[PET-MAD-S 1.6 (machine-learned potential)] InGaAlP3 (space group P3m1): average volume per atom = 22 Å³ per atom